{"formula": "titanium oxide (Ti₂O₃)", "sg": "C2/c, No. 15", "xc": "spin-polarised G0W0@HSE06 (with PBEsol+U's spin-orbit coupling added)", "splitting between majority- and minority-spin CBMs (HSE06-based G0W0, SOC included) [eV]": 0.00, "SOC-corrected G₀W₀ bandgap (HSE06 starting point) [eV]": 1.94, "onset of unoccupied d states measured from EC (G0W0+SOC, HSE06 starting point) [eV]": 0.00}
{"formula": "ScGeTe₄", "sg": "Cmc2₁, No. 36", "case": "(010)-oriented surface", "xc": "r²SCAN", "work function [eV]": 5.10}